DFT results

Calculations on IrInP (F-43m) with TPSS yield a computed bandgap energy of 0.00 eV.
Calculations on ordered ZnTe0.25Se0.75 (P-43m) with r2SCAN+D3(BJ) yield a computed bandgap energy of 1.66 eV.
Measurements on unstrained PtGe (B31, Pnma) find a band gap of 0 eV (a metal, no gap). Calculations on MnP-type PtGe (Pnma) (+4.5% shear strain between [001] and [010]) with GGA-PBE yield a computed bandgap energy of 0.00 eV.
Calculations on LiAgF2 (Pmn21) with PW91 yield a computed bandgap energy of 1.25 eV.
With GGA-PBE, we obtain for ordered Hf0.25Ti0.75O2 (Cmmm) ((010) in-plane biaxial strain of +1.5%) a computed bandgap energy of 1.95 eV.
Calculations on WReS4 (P-6m2) (pressure: 6 GPa) with optB88-vdW yield a computed bandgap energy of 0.00 eV.
Calculations on Sn2GeSe6 (P-31m) (+2.4% equibiaxial strain in (0001), other strain components zero) with r2SCAN0 yield a computed bandgap energy of 1.95 eV.
Measurements on unstrained SiO2 (amorphous, fused silica) find a band gap of 8.9 eV. With GGA-PBE, we obtain for SiO2 (P6222) (+2.4% equibiaxial strain in (0001), other strain components zero) a computed bandgap energy of 5.25 eV.